Computed values

According to optB88-vdW//rev-vdW-DF2, the surface reaction CHCHCHCH_ads → CHCHCH_ads + CH_ads at the N/Ti-terminated (100) surface of TiN (remark: the same calculation in rev-vdW-DF2 missed its lab check) has an intrinsic activation energy of the surface step, from the adsorbed reactant of 1.98 eV.
According to r2SCAN + T-matrix and Boltzmann transport, Pt on Ga's site in β-Ga2O3 (space group C2/m) (octahedral Ga site, charge +1, no free-carrier scattering, 1e20 defects/cm³, 300 K, relaxation-time approximation) (remark: this method missed its lab check on dopants that give free carriers; the defect's scattering is probably a little low) has a frequency up to which the spectral thermal conductivity integrates to 50% of κ_lat of 2.2 THz and a MFP below which phonons contribute 50% of the lattice thermal conductivity of 75 nm.
At the HSE level, a defect pair of an Al atom occupying a Si lattice site and a C atom occupying a Si lattice site in β-Si₃N₄ (space group P6₃/m) (charge 0, spin 1/2, about C1 symmetry, nucleus: Al with 4 N at 1.81 to 1.93 Å, part of the defect, 3.33 Å from the atom with the most spin) (remark: the isotropic part lacks core polarization) shows a principal ²⁷Al hyperfine coupling of smallest magnitude of -3.22 MHz, an intermediate-magnitude principal value of the ²⁷Al hyperfine tensor of -4.43 MHz and a principal ²⁷Al hyperfine coupling of largest magnitude of -4.81 MHz.
At the r2SCAN-D4//ωB97X-D3(BJ) level, gaseous TiF2(NH2) (name: amidodifluorotitanium) (remark: not checked against measurements) shows a first vertical ionization energy of 8.09 eV, an AIE of 7.88 eV and a vertical EA of 0.26 eV.